{"compound": "AlAs", "system": "vacant Al site paired with a H interstitial defect, charge -2, atom: As with 3 Al at 2.40 to 2.41 Å, 2.3 Å from the defect", "method": "PBEsol ΔSCF on r²SCAN geometries", "remark": "such values missed their lab check; one k-point can split like atoms by about 0.3 eV", "core-level As 3d binding-energy shift (relative to the perfect crystal) [eV]": -1.33}
{"compound": "GaAs", "system": "Cu substituting for Ga paired with S substituting for As, charge -1, atom: As with 1 Cu at 2.37 Å and 3 Ga at 2.42 to 2.43 Å, 2.4 Å from the defect", "method": "HSE06 ΔSCF on r²SCAN geometries", "remark": "such values missed their lab check; one k-point can split like atoms by about 0.3 eV", "core-level As 3d binding-energy shift (relative to the perfect crystal) [eV]": -0.72}
{"compound": "Al₂O₃/In₀.₅Ga₀.₅As(001) stack (As-terminated substrate)", "system": "As atom (bonded to 1 H at 1.50 Å, 1 Al at 2.45 Å, 1 Ga at 2.52 Å and 1 In at 2.65 Å; bonded to the added H; 1.4 Å into the In0.5Ga0.5As from the interface) at a regular As-As bond with added 2 H (charge 0; 1.2 Å into the In0.5Ga0.5As from the interface) in a stack", "method": "r²SCAN ΔSCF on HSE06 geometries", "remark": "atoms' shifts narrowly missed their lab check; one small model of the interface; the alloy is an ordered stand-in; atoms move off their sites", "core-level As 3d binding-energy shift (relative to the mean line inside the In0.5Ga0.5As without the defect) [eV]": 0.37}
{"compound": "pseudomorphic Al₀.₂₅Ga₀.₇₅As/GaAs(001)", "system": "As atom (bonded to 1 Al at 2.42 Å and 3 Ga at 2.45 to 2.49 Å; 4.1 Å from the defect's centre; 4.9 Å into the Al0.25Ga0.75As from the interface) at Ga on As's site (charge -2; 5.0 Å into the Al0.25Ga0.75As from the interface) in a stack", "method": "HSE06 ΔSCF", "remark": "atoms' shifts narrowly missed their lab check; one small model of the interface; the alloy is an ordered stand-in; includes this model's interface dipole", "core-level As 3d binding-energy shift (relative to the mean line inside the GaAs without the defect) [eV]": -0.67}
{"compound": "4H-SiC", "system": "As substituting for Si paired with Cl substituting for C, 4H polytype, charge 0, on the Si site with 4 C at 1.89 to 1.90 Å and the C site with 4 Si at 1.88 to 1.90 Å, atom: As with 3 C at 1.91 to 1.92 Å and 3 Si at 2.52 Å, part of the defect", "method": "HSE06 ΔSCF on r²SCAN geometries", "remark": "such values missed their lab check", "core-level As 3d binding-energy shift (relative to As on Si's site at charge +1) [eV]": -1.81}
{"compound": "CdTe", "system": "As substituting for Te paired with Cl substituting for Te, charge 0, atom: As with 4 Cd at 2.54 to 2.60 Å, part of the defect", "method": "PBEsol ΔSCF on r²SCAN geometries", "remark": "such values missed their lab check", "core-level As 3d binding-energy shift (relative to As on Te's site at charge -1) [eV]": 0.34}